Computed values

When Ir dissolved in Ni2Si (dinickel silicide) (Pnma, orthorhombic) (rich limits set by the pure elements or spontaneous vacancies, ignoring other compounds) is calculated with optB86b-vdW on r2SCAN geometries (remark: the same calculation in r2SCAN missed its lab check), the equilibrium activation energy of diffusion by Ni vacancies, from its most stable site (Ni-rich) is 2.38 eV and the equilibrium activation energy of diffusion by Ni vacancies, from its most stable site (Si-rich) is 1.58 eV. When W dissolved in NiSi2 (nickel disilicide) (Fm-3m, cubic) (rich limits set by the pure elements or spontaneous vacancies, ignoring other compounds) is calculated with RPBE on r2SCAN geometries (remark: the same calculation in r2SCAN missed its lab check), the equilibrium activation energy of diffusion by Ni vacancies, from its most stable site (Ni-rich) is 6.34 eV and the equilibrium activation energy of diffusion by Ni vacancies, from its most stable site (Si-rich) is 4.46 eV. We ran DFT-r2SCAN on Cu dissolved in Ni3Si (trinickel silicide) (Pm-3m, cubic) (rich limits set by the pure elements or spontaneous vacancies, ignoring other compounds) (remark: this method missed its lab check; this route is in doubt) and found that its equilibrium activation energy of diffusion by Ni vacancies, from its most stable site (Ni-rich) is 2.63 eV and its equilibrium activation energy of diffusion by Ni vacancies, from its most stable site (Si-rich) is 2.05 eV.